Calculated properties

MACE-MPA-0 (machine-learned potential) run on BaTiNi2Sb2 in R3m (remark: without LO-TO splitting) finished: maximum zone-center phonon frequency (no LO-TO splitting) = 237 1/cm